DFT results

Crystal	Space group	System	experiment	Functional	Remark	Calculated energy band gap [eV]
CdHg3MgSe5 (cadmium mercury magnesium selenide)	Imm2	pressure: 3 GPa	-	B3LYP	-	1.07
intermetallic Ni3AgCu2Sn2	R3m	-	-	WC	-	0.00
intermetallic Ta2MnPd9	I4/mmm	-2.4% strain applied along the [100] axis	-	hybrid DFT (HSE06)	not the ground state	0.00
AuCuS	Cmcm	-	-	mBEEF	doubtful: so small a gap may close between the k-points	0.03
Ca5Ir3S12	P-62m	-0.8% uniaxial strain along [1-100]	-	hybrid DFT (HSE06)	-	0.00
CaCdCu4O6 (calcium cadmium copper oxide)	Pmm2	biaxially strained by +0.5% in the (001) plane	-	DFT (r2SCAN)	-	0.00
Na2UF8 (sodium uranium fluoride)	I4/mmm	-	-	HSEsol	-	4.85
GaBiSe2 (gallium bismuth selenide)	C2/c	-	-	DFT-PBEsol	-	0.00
CaPtSb2 (calcium platinum antimonide)	P4/nmm	-	-	hybrid DFT (HSE06)	-	0.00
Ag5FCl4	I4/mmm	at the lattice parameters of Ag5FBr4	-	B3LYP	-	2.24
intermetallic Y2ZnIn	Imm2	-	-	HSE12	-	0.00
RhSnTe (rhodium tin telluride)	P2_1/c	-	-	optB88-vdW	doubtful: the gap is so narrow that the bands may be crossed or inverted	0.09
YMn3Al9	C2/m	-	-	hybrid DFT (HSE06)	-	0.00
Zr5Cu2In	I4/mmm	-	-	SCAN+rVV10	-	0.00
C2HCl5	Pnma	-	-	OFR2	-	4.80
CI5NS2	P-1	-	-	CAM-B3LYP	-	5.64
1T-titanium disulfide	-	+2% strain along the [0001] axis, no transverse cell relaxation	unstrained TiS2 (C6 (CdI2 type), P-3m1): optical gap 0.7 eV (298 K, near-stoichiometric, slightly Ti-rich)	sX-LDA	-	0.42
TiZnCu2S2Se2	Fmm2	-	-	DD-r2SCANH	-	1.17
Pt3Se4Te2	Cm	pressure: 4.5 GPa	-	HSE06+D3(BJ)	-	0.00
intermetallic TaMoAuAl5	Pmm2	biaxially strained by -0.5% in the (100) plane	-	hybrid DFT (HSE06)	-	0.00
C4OS5	Pc	pressure: 2 GPa	-	HSE12s	-	2.11
CdAgSbS4	C2	ordered, space group I-4	-	r2SCAN50	-	4.82
C20H13Br2N	P-1	-	-	CAM-B3LYP	-	6.47
intermetallic Mn3CoFe6Ni6	I4mm	-1.5% strain applied along the [001] axis	-	DFT (r2SCAN)	-	0.00